First-principles data

ωB97X-D3(BJ) gives the gas-phase metathesis of GaF3 with SiH3N(CH3)2 to form Ga(N(CH3)2)F2 and SiH3F a length of the reacting Ga–F bond in the first reactant of 1.73 Å, a Mayer bond order (MBO) of the reactive Ga–F bond in the first reactant of 1.06, a first reactant's Hirshfeld charge on gallium of 0.83 e, a r(Si-N) for the reacting bond of reactant 2 of 1.72 Å, a Mayer bond order in reactant 2 of the Si–N bond involved in the reaction of 1.11 and a Hirshfeld atomic charge q(Si) in the second reactant of 0.34 e.
binary-encounter-Bethe (BEB) theory on Hartree-Fock orbitals with an ωB97M-V threshold gives gaseous SeHI (name: hydridoiodoselenium) (remark: not checked against measurements) a 70 eV total electron ionisation (EI) cross-section of 9.73 Å², a 100 eV total electron ionisation (EI) cross-section of 8.88 Å², a 200 eV total electron ionisation (EI) cross-section of 6.42 Å², a 500 eV total electron ionisation (EI) cross-section of 3.51 Å² and a 1000 eV total electron ionisation (EI) cross-section of 2.06 Å².
r2SCAN meta-GGA predicts that C-doped monoclinic Hf0.5Zr0.5O2 (P21/c) with 12.5% of cation sites substituted (zero pressure, one Hf14Zr14C4O64 SQS) (remark: not checked against measurements) has an orientationally averaged ε∞ of 4.35.
r2SCAN-D4//ωB97X-D3(BJ) predicts that the gas-phase dissociation Ti(C5Me5)(OMe)3 → Ti(OMe)3 + C5Me5 (remark: not checked against measurements) has a bond cleavage energy at 0 K of 2.96 eV.
HSE06 hybrid DFT predicts that Pb on Si's site in α-quartz SiO2 (P3221) (charge +1, spin 1/2, about C1 symmetry, nucleus: Si with 4 O at 1.60 to 1.64 Å, 3.79 Å from the atom with the most spin) (remark: HSE06, which gave the structure, may spread the hole too far) has a spin-up minus spin-down electron count in the atom's Voronoi cell of -0.001 electrons and a p-projected spin magnetization within the atom's PAW sphere of -0.001 electrons.
harmonic transition-state theory on RPBE//rev-vdW-DF2 gives the reaction MoCpN* → Mo(Cp)* + N* on Mo(110) a log10 of the rate constant of the forward reaction in s⁻¹ at 200 °C of 3.3, a log10 of the rate constant of the forward reaction in s⁻¹ at 300 °C of 5.1, a log10 of the rate constant of the forward reaction in s⁻¹ at 400 °C of 6.3 and a log10 of the reverse rate constant in s⁻¹ at 300 °C, per site at unit coverages of 8.2.
PBEsol ΔSCF on r2SCAN+rVV10 geometries predicts that a Br atom (bonded to Hf, and to Ti of the surface; one of 4 alike) of intact adsorbed HfBr4 on bare TiN(100) (coverage 0.86 per nm²) (remark: its lab check passed, but had no case like this) has a Br 3d5/2 binding energy (referenced to the Fermi level, calibrated to one measured line) of 69.84 eV.
r2SCAN on HSE06 geometries gives a Si self-interstitial in elemental silicon (charge -1, spin 1/2, about C2v symmetry, nucleus: Si with 5 Si at 2.35 to 2.46 Å, 2.46 Å from the atom with the most spin, mean of 2 alike) (remark: probably depends on the cell's size; sensitive to the k-mesh; the isotropic part lacks core polarization) a ²⁹Si isotropic hyperfine coupling constant of 22.0 MHz and an axial spin-dipolar term b of the ²⁹Si A-tensor (A∥ = a_iso + 2b) of 0.92 MHz.
ωB97M-V/SMD//B3LYP-D4 gives the aqueous cleavage of the Zr-N bond of Zr(OH)3-NHZr(OH)3 (a cluster model of the oxidised surface of a nitride of Zr) by H3PO4 (3 further explicit waters, etchant at 1 mol/L, a path on which the metal first binds the new group) (remark: this method missed its lab check; no saddle was found, so a constrained structure stands in for it; includes the metal's uptake of water; the metal may hold too few waters; forms with a further bridge, which can be much lower, were left out) an electronic energy ΔE of the second TS (rupture of the Zr–N bond) measured from the separated reactants of -204.8 kJ mol⁻¹.
GGA-PBEsol gives Pca2₁ HfO2 with 6.25% Ti on the cation sites ((001) film, -2% biaxial strain, Hf30Ti2O64 SQS cell, single domain, axis 1 = long axis, axis 3 ∥ P (fluorite reference)) (remark: not checked against measurements) an elastic stiffness C44 of 92 GPa, an elastic stiffness C55 of 101 GPa and an elastic stiffness C66 of 150 GPa.
GGA-PBEsol gives rock salt AlN with Hf on 6.25% of the cation sites and compensating vacancies on 2.08% of the cation sites (stress-free, one quasi-random Al44Hf3N48 cell) (remark: the same calculation in r2SCAN+rVV10 missed its lab check) an energy relative to the wurtzite phase of 151.2 meV per formula unit.
HSE06 hybrid DFT predicts that Cr on Ga's site in InGaZnO4 (P2/m) (Ga and Zn ordered in rows, charge 0, spin 3/2, about Cs symmetry, nucleus: Ga with 5 O at 1.90 to 2.14 Å, 3.06 Å from the atom with the most spin) has a ⁶⁹Ga quadrupolar coupling constant CQ of 7.00 MHz, an EFG asymmetry parameter η of 0.34, a spin-up minus spin-down electron count in the atom's Voronoi cell of 0.006 electrons, an integrated s spin density inside the atomic PAW sphere of 0.004 electrons and a p-projected spin magnetization within the atom's PAW sphere of 0.003 electrons.
PBEsol on HSE06 geometries gives a N–vacancy defect pair (N(C)–V(Si)) in 4H-carborundum (4H polytype, charge 0, spin 3/2, on the hexagonal site of C and the quasi-cubic site of Si, about Cs symmetry, nucleus: C with 4 Si at 1.87 to 1.90 Å, 2.9 Å from the atom with the most spin, mean of 2 alike) (remark: a state with opposed spins is lower; not HSE06's ground state) a carbon-13 contact hyperfine coupling of 5.18 MHz, a dipolar ¹³C hyperfine coupling constant T (A∥ = a_iso + 2T) of 2.09 MHz and a spin-up minus spin-down electron count in the atom's Voronoi cell of 0.059 electrons.
HSE06 on r2SCAN geometries predicts that Sn-doped SiGe (F-43m, 3.7×10²⁰ cm⁻³, 1.56% of Si sites substituted) (ordered alloy, neutral dopants in a periodic supercell, undoped r2SCAN lattice parameters, without SOC) (remark: not checked against measurements) has a host-band free-carrier count per dopant of 0.00, a computed bandgap of the undoped material of 1.092 eV and a computed E_LUMO − E_HOMO of the doped cell over the sampled k-points of 1.074 eV.
r2SCAN meta-GGA gives Te-doped Si3Ge (P-4m2, 1.5×10²¹ cm⁻³, 12.5% of Ge sites substituted) (ordered alloy, periodic dopants in charge state q = 0, undoped lattice parameters from r2SCAN) (remark: not checked against measurements) a SOC-induced change in EF − E_CBM (undoped host, rigid-band approximation, same electron concentration) of 0.000 eV.
r2SCAN-D4/SMD//B3LYP-D4 with 12 explicit outer waters gives the aqueous half-reaction [MoOCl2(H2O)3] + H⁺ + e⁻ ⇌ [MoCl2(OH)(H2O)3] (remark: the method's mean absolute error on like measurements is 0.30 V) a standard reduction potential E° versus the standard hydrogen electrode of 0.21 V.
r2SCAN+rVV10 gives one He atom in HfO2 in non-crystalline form (diffusion bottleneck of a single cell, in an Hf4O4 ring, centered 1.89 Å from the closest atom of the guest-free glass, closest contact d(He–O) = 2.09 Å) (remark: a learned potential made the glass; the top is approximate, as no saddle converged) a jump distance of 5.4 Å, a maximum displacement of any glass atom between the initial and final states of the hop of 0.3 Å, an energy barrier for that single jump from its higher-energy side at coarser settings of 0.82 eV and an Em of that single hop from its lower-energy site (coarser settings) of 0.83 eV.
PBEsol on r2SCAN+rVV10 geometries gives Ga-doped SrHfO3 perovskite with 1 Ga on Hf sites and 1 interstitial hydrogen per 8 f.u. (most stable configuration found, fully relaxed, P1 symmetry, pseudocubic a ≤ b ≤ c) (remark: this method missed its lab check) a high-frequency dielectric constant along a of 4.40, a bb component of the electronic dielectric tensor of 4.40 and an optical permittivity ε∞ along c of 4.35.
TASK predicts that an O vacancy near the interface of SiO2 on Si3N4 (0.2 Å into the amorphous Si3N4 from interface 1, at a site bonded to 2 Si) (remark: one site in one model; shallow levels aren't counted; the carrier is trapped on other atoms nearby) has a stable charge state at the a-Si3N4 VBM of 0.00 e and a thermodynamically stable charge state for EF at the a-Si3N4 CBM of -1 e.
r2SCAN+SOC predicts that La3Pt4 (R-3) (cell and coordinates from the r²SCAN meta-GGA) has a mean Fermi velocity vF of 3.13 ×10⁵ m/s.
ωB97M-V//ωB97X-D3(BJ) predicts that the gas-phase dissociative ionization e⁻ + IBr → I⁺ + Br + 2 e⁻ (remark: not checked against measurements) has a thermochemical onset at 0 K of 11.93 eV.
ωB97M-V/SMD//B3LYP-D4 gives water attack on Si(OH)3–OB(OH)2 with Si–O bond rupture in the aqueous phase (molecular model of borosilicate glass) (model with 3 extra explicit waters, reacting associatively in pure water) (remark: this method missed its lab check; in ωB97M-V/SMD it lies below a neighboring minimum, so is no barrier from that side) a first transition-state free energy referenced to the reactants at infinite separation (silicon–oxygen bond formation, 25 °C) of 46.2 kJ mol⁻¹ and a G_rel of the 3rd TS (Si–O bond scission with H transfer, T = 25 °C, zero at isolated reactants) of 72.7 kJ mol⁻¹.
DFT-LDA gives Ca/Nb co-substituted wurtzite GaN with cation-site fractions of 4.17% Ca and 2.08% Nb (zero stress, single Ga45Ca2NbN48 SQS, monodomain state) (remark: not checked against measurements) a 33 component of the piezoelectric stress tensor e of 0.90 C/m², a 31 component of the piezoelectric stress tensor e of -0.46 C/m², a 15 component of the piezoelectric stress tensor e of -0.32 C/m² and a thin-film piezoelectric stress constant e31,f (clamped) of -0.73 C/m².
B3LYP-D4/C-PCM with 12 explicit outer waters predicts that the [Cu(CHO2)(H2O)3] species in an aqueous medium (tetrahedral, singlet, ligand bound by 1 carboxyl O; ligand, in any protonation state: formate) has an average distance from copper to the coordinated carboxyl oxygen of 2.018 Å, a Cu–water bond distance (avg.) of 2.230 Å, a number of H-bonds donated to outer-shell waters of 5 and a H-bond count with outer waters (solute as acceptor) of 6.